bulk Si with 1 As, 2 N and 1 H added (charge state +1, configuration 369576) was studied in r²SCAN, where its energy difference ΔE with respect to the starting configuration equals -0.73 eV.